First-principles data

Ba$_{17}$Cr$_{12}$MgS$_{36}$ in #1 by r2SCAN meta-GGA -> ρ 4.37 g/cm3, energy above the lowest-energy combination of other phases 45 meV per atom, cohesive energy 4.55 eV/atom
C$_{2}$Lu$_{3}$Tl in #194 by r2SCAN meta-GGA -> ρ 10.87 g/cm3, energy above the lowest-energy combination of other phases 59 meV per atom, cohesive energy 5.55 eV/atom, DOS(E$_{F}$) 0.46 per eV per atom
chalcopyrite AgGaSe$_{2}$ by r²SCAN+rVV10 -> ρ 5.69 g/cm3, energy above the lowest-energy combination of other phases -28 meV per atom, cohesive energy 3.42 eV/atom; vs experiment: density = 5.84 g/cm³ (chalcopyrite, X-ray), cohesive energy = 3.651 eV per atom (mass spectrometry)
Lu2HgO4 in C2/m by r2SCAN meta-GGA -> ρ 10.39 g/cm3, energy above the lowest-energy combination of other phases 17 meV per atom, cohesive energy 5.78 eV/atom
NbPdTe$_{5}$ in #63 by r²SCAN+rVV10 -> ρ 7.09 g/cm3, energy above the lowest-energy combination of other phases -11 meV per atom, cohesive energy 3.81 eV/atom, DOS(E$_{F}$) 0.25 per eV per atom
CuGe2P3 in Cc by r²SCAN+rVV10 -> ρ 4.41 g/cm3, energy above the lowest-energy combination of other phases -36 meV per atom, cohesive energy 3.95 eV/atom; vs experiment: CuGe2P3 (phase not stated): density = 4.318 g/cm³
CdN$_{2}$Zr$_{3}$ in #194 by r2SCAN meta-GGA -> ρ 7.27 g/cm3, cohesive energy 5.95 eV/atom, DOS(E$_{F}$) 0.357 per eV per atom
B$_{90}$Hf$_{44}$Sc in #65 by r2SCAN meta-GGA -> ρ 11.04 g/cm3, energy above the lowest-energy combination of other phases -3 meV per atom, cohesive energy 7.30 eV/atom, DOS(E$_{F}$) 0.08 per eV per atom
Sr2Pd2Sb in C2/c by r2SCAN meta-GGA -> ρ 6.74 g/cm3, energy above the lowest-energy combination of other phases 58 meV per atom, cohesive energy 3.74 eV/atom, DOS(E$_{F}$) 0.40 per eV per atom
Os$_{2}$Ta$_{2}$Tb in #139 by DFT (PBEsol) -> ρ 14.98 g/cm3, energy above the lowest-energy combination of other phases 68 meV per atom, DOS(E$_{F}$) 0.56 per eV per atom
TiW2Re in Immm by DFT (PBEsol) -> ρ 16.39 g/cm3, energy above the lowest-energy combination of other phases 24 meV per atom, DOS(E$_{F}$) 0.46 per eV per atom
GaTi$_{4}$Zn$_{3}$ in #47, spin-paired calculation by r2SCAN meta-GGA -> ρ 6.22 g/cm3, cohesive energy 3.56 eV/atom, DOS(E$_{F}$) 0.964 per eV per atom
delafossite CuO$_{2}$Rh in #166 by r2SCAN meta-GGA -> ρ 7.04 g/cm3, energy above the lowest-energy combination of other phases -36 meV per atom, cohesive energy 4.56 eV/atom
Ag$_{16}$CuHg$_{8}$S$_{24}$Se$_{8}$Sn$_{7}$ in #8 by r²SCAN+rVV10 -> ρ 5.92 g/cm3, energy above the lowest-energy combination of other phases 50 meV per atom, cohesive energy 3.07 eV/atom, DOS(E$_{F}$) 0.24 per eV per atom
O$_{4}$SmV in #88 by HSE06 hybrid DFT -> ρ 5.93 g/cm3, energy above the lowest-energy combination of other phases 44 meV per atom
CaPd2Ge2 in I4/mmm by r2SCAN meta-GGA -> ρ 7.05 g/cm3, energy above the lowest-energy combination of other phases -26 meV per atom, cohesive energy 4.34 eV/atom, DOS(E$_{F}$) 0.50 per eV per atom
As$_{32}$Be$_{15}$PbSi$_{16}$ in #82 by r2SCAN meta-GGA -> ρ 4.26 g/cm3, energy above the lowest-energy combination of other phases 42 meV per atom, cohesive energy 3.78 eV/atom
PbTe$_{2}$ in #140 by r²SCAN+rVV10 -> ρ 7.72 g/cm3, energy above the lowest-energy combination of other phases 51 meV per atom, cohesive energy 2.95 eV/atom, DOS(E$_{F}$) 0.05 per eV per atom
L12 Mn$_{3}$Sb by r2SCAN meta-GGA -> ρ 7.28 g/cm3, energy above the lowest-energy combination of other phases 60 meV per atom, cohesive energy 3.13 eV/atom, DOS(E$_{F}$) 0.76 per eV per atom
Ca$_{2}$IrSi in #38 by r2SCAN meta-GGA -> ρ 5.18 g/cm3, energy above the lowest-energy combination of other phases 80 meV per atom, cohesive energy 4.63 eV/atom, DOS(E$_{F}$) 0.44 per eV per atom
Al$_{3}$B$_{2}$Fe$_{5}$ in #127 by r2SCAN meta-GGA -> ρ 5.92 g/cm3, energy above the lowest-energy combination of other phases 111 meV per atom, cohesive energy 4.81 eV/atom, DOS(E$_{F}$) 0.43 per eV per atom
InSe in #139 by r²SCAN+rVV10 -> ρ 6.54 g/cm3, energy above the lowest-energy combination of other phases 39 meV per atom, cohesive energy 3.29 eV/atom; vs experiment: InSe (rhombohedral, R3m): density = 5.53 g/cm³
Al$_{2}$B$_{2}$CoMn$_{2}$ in #65 by r2SCAN meta-GGA -> ρ 5.72 g/cm3, energy above the lowest-energy combination of other phases 19 meV per atom, cohesive energy 4.83 eV/atom, DOS(E$_{F}$) 0.37 per eV per atom
SrTe$_{2}$ in #140 by r2SCAN meta-GGA -> ρ 5.39 g/cm3, energy above the lowest-energy combination of other phases 22 meV per atom, cohesive energy 3.45 eV/atom